DFT results

GGA-PBE gives LaYAl2O6 (space group R32) (-1% biaxial strain in the (0001) plane) a m<sub>e</sub>* of 1.24 m_0. rSCAN predicts that monoclinic TiV<sub>3</sub>O<sub>8</sub> (space group P2/m) (+1% biaxial strain parallel to (001)) has a computed band gap E<sub>g</sub> of 0.00 eV. In the lab, MgO (Fm-3m) shows a bulk modulus of 167 GPa (rock-salt, extrapolated to the athermal limit). GGA-PBEsol predicts that B1 magnesium oxide has a K<sub>0</sub> of 159 GPa. revTPSS predicts that YSc2GaN4 (space group Cm) (remark: doubtful: it includes the strain energy of another functional's geometry) has a ΔH<sub>f</sub> of -1.41 eV atom⁻¹. GGA-PBE gives rhombohedral HgZnSeTe (space group R3m) (+1.2% biaxial strain parallel to (0001)) (remark: without LO-TO splitting) a maximum zone-center phonon frequency (no LO-TO splitting) of 192 cm-1. TPSS predicts that VMo2Si6 (space group Fmmm) has a density of electronic states g(E) within roughly 0.2 eV on either side of the Fermi level of 0.349 states/eV per atom. GGA-PBEsol predicts that Pt3Zn3Sn2 (space group Pm) (+2.4% shear strain between [010] and [100]) has a density of electronic states g(E) within roughly 0.2 eV on either side of the Fermi level of 0.323 states/eV per atom, an elastic strain energy of 1.604 meV/atom and a shear stress σ<sub>s</sub> of 1.270 GPa. GGA-PBE gives TaTiSi4 (space group Amm2) a computed band gap E<sub>g</sub> of 0.00 eV. PBE+U predicts that triclinic Ca<sub>5</sub>Co<sub>3</sub>Ge<sub>4</sub>O<sub>16</sub> (space group P-1) has a largest single-site spin moment (m<sub>max</sub>) of 2.740 μ_B. PET-OMat-S (machine-learned potential) gives trigonal AuCdSn<sub>2</sub> (space group P-3m1) an elastic constant C<sub>44</sub> of 7.31 GPa, a VRH Poisson's ratio of 0.383, a polycrystalline longitudinal sound velocity of 2.534 km s⁻¹, a transverse sound velocity v<sub>t</sub> of the polycrystalline aggregate of 1.103 km s⁻¹ and a θ<sub>D</sub>^el of 124.2 K. r²SCAN predicts that an isolated sheet of TaSeS (remark: doubtful) has a WF of 5.70 eV. GGA-PBE predicts that orthorhombic Li<sub>5</sub>Rh<sub>6</sub>Ni<sub>2</sub>C<sub>4</sub> (space group Cmmm) has a ΔH<sub>f</sub> of 0.01 eV atom⁻¹. GGA-PBEsol predicts that orthorhombic BST50 (BaSrTi<sub>2</sub>O<sub>6</sub>) (space group Amm2) (+1% biaxial strain parallel to (010)) has a m<sub>e</sub>* of 0.66 m_0. r²SCAN gives hexagonal TaNbC<sub>2</sub> (space group P-6) a density of electronic states g(E) within roughly 0.4 eV on either side of the Fermi level of 0.460 states/eV per atom. GGA-PBEsol gives orthorhombic SnGe<sub>2</sub>Se<sub>2</sub>Te (space group Immm) an a-axis length of 4.085 Å, a length of lattice vector b of 5.871 Å, a unit-cell parameter c of 12.31 Å, a crystallographic density D<sub>x</sub> of 6.181 g/cm^3 and a mean nearest-neighbor separation of 2.825 Å. HSE06@PBE predicts that tetragonal BaFCl (space group P4/nmm) (-1.5% equibiaxial strain in (100), other strain components zero) has a computed lowest direct bandgap of 6.775 eV. LDA gives GaAl2B3As6 (space group P3m1) a ΔH<sub>f</sub> of 0.00 eV atom⁻¹. PET-OMAD-S (machine-learned potential) gives argutite (germanium dioxide) (+2.4% biaxial strain parallel to (001)) an elastic strain energy of 11.04 meV/atom and an average in-plane stress (σ<sub>xx</sub> + σ<sub>yy</sub>)/2 (tensile > 0) of 7.305 GPa. r2SCAN+rVV10 gives trigonal WMo<sub>2</sub>N<sub>3</sub> (space group P-3m1) a computed band gap E<sub>g</sub> of 0.00 eV. When YTaO4 (phase not stated) is measured, the optical gap is 5.1 eV (absorbance spectrum). r²SCAN predicts that tetragonal yttrium tantalate (YTaO<sub>4</sub>) (space group P-4m2) has a computed band gap E<sub>g</sub> of 2.83 eV. GLLB-SC predicts that trigonal WMoS<sub>2</sub>Se<sub>2</sub> (space group P3m1) has a hole effective mass (harmonic mean over directions) of 0.831 m_0. GGA-PBEsol gives tetragonal BaSrCl<sub>4</sub> (space group P4/mmm) a volume per atom of 29.8 Å³/atom. GGA-PBEsol predicts that cubic MgAgZn<sub>2</sub> (space group Fm-3m) has a frequency of the lowest Γ-point optical mode (negative values denote imaginary frequencies) of 124.0 cm-1. GGA-PBE gives LuSc2N3 (space group Immm) (+2.4% uniaxial strain along [001]) an a-axis length of 3.244 Å, a length of lattice vector b of 4.590 Å, a unit-cell parameter c of 10.00 Å, a crystallographic density D<sub>x</sub> of 6.844 g/cm^3, a mean nearest-neighbor separation of 2.282 Å and a minimum first-shell distance around N of 2.276 Å. LDA+U gives monoclinic HfSn<sub>2</sub>GeO<sub>8</sub> (space group P2/m) a m<sub>e</sub>* of 0.22 m_0. PET-MAD-S 1.6 (machine-learned potential) predicts that rhombohedral In<sub>4</sub>GaBi<sub>5</sub> (space group R3m) has a volume per atom of 37.1 Å³/atom. MACE-MPA-0 (machine-learned potential) predicts that orthorhombic Hf<sub>3</sub>Zr<sub>4</sub>Sn (space group Pmm2) (+4.5% [001] uniaxial strain) has a volume per atom of 23.0 Å³/atom. GGA-PBE gives trigonal rubidium hexafluorostannate (Rb<sub>2</sub>SnF<sub>6</sub>) (space group P-3m1) (in the Rb<sub>2</sub>GeF<sub>6</sub> lattice) a mean nearest-neighbor separation of 2.208 Å and a mean distance d<sub>avg</sub> of the 6 nearest atoms from the Sn site of 2.002 Å. GGA-PBE gives a sheet of TaAsCl a density of electronic states g(E) within roughly 0.2 eV on either side of the Fermi level of 0.532 states/eV per atom. r²SCAN predicts that ZrTi6N7 (space group C2/m) (-1.6% biaxial strain in the (001) plane) has a volume per atom of 9.7 Å³/atom. PBE+U gives rhombohedral Rb<sub>4</sub>EuCl<sub>6</sub> (space group R-3c) a total magnetic moment per atom of 0.64 μB/atom. GGA-PBEsol predicts that rhombohedral InAlPAs (space group R3m) (-1% biaxial strain parallel to (10-10)) has an a-axis length of 4.088 Å, a unit-cell parameter c of 19.89 Å, a crystallographic density D<sub>x</sub> of 4.324 g/cm^3, a mean nearest-neighbor separation of 2.457 Å, a minimum first-shell distance around As of 2.430 Å and a longest As bond length in the first coordination shell of 2.560 Å.